Calculated properties

trigonal CrPrTeO₆ in P3̄1c
functional: r2SCAN+U
Pr RMS displacement per axis at 0 K: 0.034 Å
Cr RMS displacement per axis at 0 K: 0.036 Å
Te RMS displacement per axis at 0 K: 0.028 Å
O RMS displacement per axis at 0 K: 0.055 Å

Li2CdSiO4 in Pnma
functional: r2SCAN meta-GGA
Li RMS displacement per axis at 0 K: 0.079 Å
Cd RMS displacement per axis at 0 K: 0.040 Å
Si RMS displacement per axis at 0 K: 0.042 Å
O RMS displacement per axis at 0 K: 0.056 Å

LaAgMgTe3 in P21/m
functional: r2SCAN+rVV10
Ag RMS displacement per axis at 0 K: 0.048 Å
La RMS displacement per axis at 0 K: 0.039 Å
Mg RMS displacement per axis at 0 K: 0.067 Å
Te RMS displacement per axis at 0 K: 0.040 Å

rhombohedral HoCsS₂ in R3̄m
functional: r2SCAN+rVV10
Cs RMS displacement per axis at 0 K: 0.045 Å
Ho RMS displacement per axis at 0 K: 0.034 Å
S RMS displacement per axis at 0 K: 0.051 Å